- hexagonal TiReSi [P-62m]: r2SCAN modulus of rigidity (G) 143 GPa, Young's modulus 357 GPa
- monoclinic Sb4Se3S3 [P2_1/m]: r²SCAN+rVV10 theoretical density 5.16 g/cm3, energy relative to competing phases 1 meV per atom, E_coh 3.15 eV/atom
- rhombohedral CuNi3O6 [R3]: r2SCAN net magnetization 0.10 μB/atom
- rhombohedral RbMoBr6 [R-3m]: r²SCAN+U+rVV10 calculated energy gap 0.00 eV
- orthorhombic Ti5ON4 [Immm]: r2SCAN ratio of the second-largest to the largest principal plasma energy 0.91, solar absorptivity of a planar surface 20 %, visible light transmission (VLT) at 10 nm film thickness 57 %, plasmonic figure of merit −ε′/ε″ at 633 nm 2.70, reflectance R at λ = 633 nm 83 %, 633 nm reflectivity contrast between light polarizations 0 points
- YOsB2 [Pnma]: r2SCAN bulk elastic modulus 215 GPa
- monoclinic strontium orthogermanate (Sr2GeO4) [P2_1/c]: r2SCAN calculated Kane energy at the minimum direct band gap 0.85 eV
- tetragonal CaGa2SnAs4 [I-42m]: r²SCAN+rVV10 r2SCAN-BTE phonon thermal conductivity at 300 K, maximised over all directions 2.43 W/mK
- CuHg2GaSe4 [I-42m]: r²SCAN+rVV10 net magnetization 0.00 μB/atom
- monoclinic Sr2EuSbO6 [P2_1/c]: Boltzmann equation in r²SCAN fraction of the phonon thermal conductivity carried by interband tunneling at 300 K (r2SCAN BTE) 12.70 %, mean relative spectral width of the phonon modes at 300 K from Boltzmann transport theory at the r²SCAN level 2.82 %
- trigonal La2GdO3 [P-3m1]: Boltzmann equation in r²SCAN (remark: without scattering by electrons or spins; metallic, and in good metals electrons carry most of the heat; the lattice part leaves out scattering by electrons, so may be too high) ratio of κL in the most conductive direction to that in the least conductive at 300 K (Boltzmann transport, r²SCAN) 1.25, lattice contribution to the thermal conductivity along the least conducting axis at 300 K, calculated by solving the BTE with the r²SCAN functional 21.93 W/mK, BTE-calculated mean phonon thermal conductivity κph at 300 K using the r²SCAN functional 25.55 W/mK, isotropically averaged lattice contribution to the thermal conductivity for a crystallite size of 50 nm at 300 K (DFT, r2SCAN) 10.1 W/mK
- cubic MgCuSn [F-43m]: Eliashberg theory (on r²SCAN's linear response, with PBEsol's spin-orbit correction) Sommerfeld coefficient γ (r2SCAN, SOC-corrected where applicable) 2.97 mJ/(mol K²), anisotropic Migdal–Eliashberg critical temperature Tc (r²SCAN, SOC-corrected where applicable) 0.0 K, r2SCAN e-ph coupling parameter λ (incl. SOC correction, if any) 0.28, isotropic Eliashberg Tc (r2SCAN, SOC-corrected where applicable) 0.0 K, twice the first moment of the Eliashberg function α²F(ω) 97.9 meV², logarithmic average phonon frequency ω_log in r2SCAN, including any spin-orbit correction 15.6 meV